| compound | symmetry | method | mean atomic volume [Å³/atom] |
|---|---|---|---|
| Sr2PtAgAl4 | Amm2 | r2SCAN | 23.0 |
| rubidium lanthanum plutonium sulfide Rb3LaPu2S6 | C2/m | r2SCAN+rVV10 | 29.1 |